Crystal, Space group, System, Theory, Remark, Result
HfN (hafnium nitride), "Fm-3m, no. 225", "in shear on (111) along [11-2], other stresses relaxed", DFT-r2SCAN, past the first instability in r2SCAN, true (Cauchy) shear stress when sheared by 28% 39.2 GPa; true (Cauchy) shear stress when sheared by 31.5% 40.5 GPa; true (Cauchy) shear stress when sheared by 35% 41.7 GPa; true (Cauchy) shear stress when sheared by 38.5% 42.2 GPa; true (Cauchy) shear stress when sheared by 42% 42.5 GPa; true (Cauchy) shear stress when sheared by 45.5% 42.7 GPa
InN (indium nitride), "P6_3mc, no. 186", "wurtzite structure, in shear on (0001) along [2-1-10], other stresses relaxed", RPBE, -, true (Cauchy) shear stress when sheared by 1.4% 0.66 GPa; true (Cauchy) shear stress when sheared by 3.5% 1.63 GPa; true (Cauchy) shear stress when sheared by 7% 3.19 GPa; true (Cauchy) shear stress when sheared by 10.5% 4.65 GPa; true (Cauchy) shear stress when sheared by 14% 5.95 GPa; true (Cauchy) shear stress when sheared by 17.5% 7.04 GPa
ZnTe (zinc telluride), "F-43m, no. 216", "in shear on (111) along [-1-12], other stresses relaxed", RPBE, -, true (Cauchy) shear stress when sheared by 1.4% 0.24 GPa; true (Cauchy) shear stress when sheared by 3.5% 0.62 GPa; true (Cauchy) shear stress when sheared by 7% 1.30 GPa; true (Cauchy) shear stress when sheared by 10.5% 2.00 GPa; true (Cauchy) shear stress when sheared by 14% 2.73 GPa; true (Cauchy) shear stress when sheared by 17.5% 3.43 GPa
MgF2 (magnesium fluoride), "P4_2/mnm, no. 136", "rutile-type structure, in shear on (001) along [010], other stresses relaxed", DFT-PBEsol, -, true (Cauchy) shear stress when sheared by 21% 10.4 GPa; true (Cauchy) shear stress when sheared by 24.5% 12.0 GPa; true (Cauchy) shear stress when sheared by 28% 13.4 GPa; true (Cauchy) shear stress when sheared by 31.5% 14.8 GPa; true (Cauchy) shear stress when sheared by 32.4% 15.1 GPa; true (Cauchy) shear stress when sheared by 33.7% 15.3 GPa
BaF2 (barium fluoride), "Fm-3m, no. 225", "fluorite-type structure, in shear on (001) along [110], other stresses relaxed", DFT-r2SCAN, past the first instability in r2SCAN, true (Cauchy) shear stress when sheared by 24.5% 4.95 GPa; true (Cauchy) shear stress when sheared by 28% 5.08 GPa; true (Cauchy) shear stress when sheared by 31.5% 4.95 GPa
TiSi2 (titanium disilicide), "P6_222, no. 180", "C40 structure, in shear on (0001) along [-12-10], other stresses relaxed", DFT-PBEsol, -, true (Cauchy) shear stress when sheared by 1.4% 1.33 GPa; true (Cauchy) shear stress when sheared by 3.5% 3.28 GPa; true (Cauchy) shear stress when sheared by 7% 6.35 GPa; true (Cauchy) shear stress when sheared by 10.5% 8.94 GPa; true (Cauchy) shear stress when sheared by 14% 10.9 GPa; true (Cauchy) shear stress when sheared by 17.5% 12.4 GPa
ZrN (zirconium nitride), "Fm-3m, no. 225", "in shear on (110) along [001], other stresses relaxed", DFT-r2SCAN, -, true (Cauchy) shear stress when sheared by 1.4% 1.77 GPa; true (Cauchy) shear stress when sheared by 3.5% 4.45 GPa; true (Cauchy) shear stress when sheared by 7% 9.07 GPa; true (Cauchy) shear stress when sheared by 10.5% 14.1 GPa; true (Cauchy) shear stress when sheared by 14% 19.3 GPa; true (Cauchy) shear stress when sheared by 17.5% 24.4 GPa
In (indium), "I4/mmm, no. 139", "body-centred tetragonal structure, in shear on (011) along [11-1], other stresses relaxed", DFT-PBEsol, "in r2SCAN the structure is unstable, or nearly so, even before it's strained; so low a stress is rough, and there may be a later peak; the structure may change to another form before the highest stress", true (Cauchy) shear stress when sheared by 28% 0.63 GPa; true (Cauchy) shear stress when sheared by 29.8% 0.61 GPa; true (Cauchy) shear stress when sheared by 31.5% 0.11 GPa
Re (rhenium), "P6_3/mmc, no. 194", "in shear on (0001) along [1-100], other stresses relaxed", DFT-r2SCAN, "in r2SCAN the structure is unstable, or nearly so, even before it's strained", true (Cauchy) shear stress when sheared by 8.4% 10.5 GPa; true (Cauchy) shear stress when sheared by 8.8% 10.4 GPa; true (Cauchy) shear stress when sheared by 9.2% 10.0 GPa; true (Cauchy) shear stress when sheared by 9.6% 9.41 GPa; true (Cauchy) shear stress when sheared by 10.5% 8.54 GPa
AlN (aluminum nitride), "P6_3mc, no. 186", "ordered Sb-for-N substitution (1 per 8 N sites), wurtzite structure, neutral Al8N7Sb cell of symmetry P3m1, in shear on (10-10) along [-12-10], other stresses relaxed", DFT-PBEsol, -, true (Cauchy) shear stress when sheared by 1.4% 1.12 GPa; true (Cauchy) shear stress when sheared by 3.5% 2.78 GPa; true (Cauchy) shear stress when sheared by 7% 5.30 GPa; true (Cauchy) shear stress when sheared by 10.5% 7.21 GPa; true (Cauchy) shear stress when sheared by 14% 8.15 GPa; true (Cauchy) shear stress when sheared by 15.8% 8.25 GPa
HfC (hafnium carbide), "Fm-3m, no. 225", "in shear on (111) along [11-2], other stresses relaxed", DFT-r2SCAN, past the first instability in r2SCAN, true (Cauchy) shear stress when sheared by 21% 40.2 GPa; true (Cauchy) shear stress when sheared by 24.5% 45.1 GPa; true (Cauchy) shear stress when sheared by 28% 49.1 GPa; true (Cauchy) shear stress when sheared by 31.5% 52.4 GPa; true (Cauchy) shear stress when sheared by 35% 54.7 GPa; true (Cauchy) shear stress when sheared by 38.5% 56.1 GPa
GaSb, F-43m, "in shear on (111) along [1-10], other stresses relaxed", RPBE, -, true (Cauchy) shear stress when sheared by 1.4% 0.33 GPa; true (Cauchy) shear stress when sheared by 3.5% 0.82 GPa; true (Cauchy) shear stress when sheared by 7% 1.59 GPa; true (Cauchy) shear stress when sheared by 10.5% 2.30 GPa; true (Cauchy) shear stress when sheared by 14% 2.92 GPa; true (Cauchy) shear stress when sheared by 17.5% 3.37 GPa